First-principles data

1. the aqueous equilibrium [Ti(OH)4(H2O)2] + NO3⁻ + H⁺ ⇌ [TiO(NO3)(OH)(H2O)3] + H2O, ligand, in any protonation state: nitrate: PBE0-D3(BJ)/SMD//B3LYP-D4 with 12 explicit outer waters (remark: not checked against measurements, and ωB97M-V/SMD's mean absolute error on binding constants is 1.8 log units) logarithmic equilibrium constant log K at 25 °C 4.0
2. bixbyite indium(III) oxide, Cu_In, In site symmetry S₆, defect charge 0, unpaired e⁻: 2: r2SCAN Cu off-site displacement Δr 0.00 Å
3. amorphous InGaZnO4, O atom (neighbours Ga at 1.83 Å (which has 4 O), Zn at 1.87 Å (4 O), Zn at 2.05 Å (5 O), Zn at 2.24 Å (5 O); 3.67 Å from the defect) at an O vacancy holding one H (charge -1; as H on metal; the missing O was bonded to 2 In and 1 Zn; nearest metals In at 2.0 Å, In at 2.1 Å, Zn at 2.4 Å, Ga at 2.8 Å and Ga at 2.9 Å): r²SCAN ΔSCF (remark: not checked against measurements; a learned potential made the glass; metals trap two of the electrons, and in HSE06 such forms are almost never as stable as charge +1; without the cell's charged background, about 0.2 eV higher per unit of positive charge) O 1s core-level shift (CLS) from the mean O binding energy in the pristine film -0.20 eV
4. Al(CH₃)₂ on the Al-terminated CuAl₂(001) slab (θ phase, initial Cu adatom density 21.9 per nm²), lateral cell area: 1.46 nm²: rev-vdW-DF2 (remark: the surface itself rearranges; the layer rearranges into a lower form than its reference; an adsorbed state may be short-lived; the layer has a lower arrangement that the search missed; the layer is metastable) Bader net charge Q_ads 0.56 e, Δφ on adsorption -0.31 eV, wavenumber of the stiffest harmonic adsorbate mode 3000 1/cm
5. the gas-phase ion-pair formation e⁻ + GeCl3(OPh) → GeCl2(OPh)⁺ + Cl⁻ + e⁻: r²SCAN-D4//ωB97X-D3(BJ) (remark: not checked against measurements) 0 K thermochemical limit for the reaction 8.21 eV
6. Zr₃Al₄C₆ (R3̄m), structure optimized with r2SCAN: LAK + Boltzmann transport with a constant mean free path (remark: the same calculation in r2SCAN missed its lab check; may not be converged; so anisotropic that a polycrystal's value can lie far from the mean) apparent Hall density at T = 295 K based on the magnitude of the average RH 0.593 ×10²² cm⁻³, Hall mobility μH at 295 K per nanometer of mean free path 2.63 cm²/(V s)
7. neutral Sn atom interacting with a neutral La atom in vacuum, lowest state found, head-on (180° c.m. scattering), c.m. energies: scalar-relativistic r²SCAN (remark: not checked against measurements) r_min at 300 eV 1.006 Å, r_min at 1000 eV 0.739 Å, r_min at 3000 eV 0.533 Å
8. amorphous gallium zinc oxide with an atomic Ga:Zn ratio of 1:1, O atom (of a hydroxyl; neighbours Ga at 1.93 Å (which has 5 O), Zn at 2.05 Å (5 O); H at 0.988 Å; 0.99 Å from the defect) at interstitial H (charge -1; as a hydroxyl; nearest metals Ga at 2.4 Å, Ga at 2.5 Å, Zn at 2.5 Å, Ga at 2.7 Å and Ga at 2.9 Å): r2SCAN (remark: such values missed their lab check; a learned potential made the glass; metals trap two of the electrons, and in HSE06 such forms are almost never as stable as charge +1; includes a lasting rearrangement of the glass) ¹⁷O quadrupole coupling constant (C_Q) -4.90 MHz, asymmetry parameter of the nuclear quadrupole interaction 0.43